crystal & space group & case & lab value & theory & result \\
\hline
Si4C3Ge & P63mc & neutral Si on the C site, 32 atoms/cell & - & DFT-PBEsol & mean outward relaxation of the nearest neighbours around the defect 0.258 Å; largest displacement magnitude among host-lattice atoms 0.398 Å \\
WSeTe & P63mc & sheet, 3 layers & - & rVV10 & cleaving energy 0.54 J m-2 \\
LiAuSn2 & P-3m1 & (10-10) surface, 15.0-Å-thick slab & - & PET-OMat-S (machine-learned potential) & surface formation energy 0.51 J m-2 \\
AlB2-type chromium diboride & P6/mmm & - & band gap = 0 eV (a metal, no gap) & optB86b-vdW & computed Eg 0.00 eV \\
stannite Cu2HgSnS4 & - & neutral S on the Sn site, 32 atoms/cell & - & PBE+D3(BJ) & computed energy separation between the highest filled and lowest empty states 0.019 eV \\
germanium nitride & P31c & neutral Li in an interstitial position, 28 atoms/cell & - & DFT-PBE & computed max. energy gap near EF 1.784 eV; computed energy separation between the highest filled and lowest empty states 0.000 eV \\
ilmenite-type lithium tantalate & R-3 & (11-20) surface, 10.5-Å-thick slab & bulk LiTaO3 (R3c): smallest direct gap = 4.9 eV (298 K) & HSE06@PBE & computed lowest direct band-gap energy E_dir 5.980 eV \\
eta2-AlCu & C2/m & (100) surface, 5.9 Å film & - & EAM (force field) & surface formation energy 1.54 J m-2 \\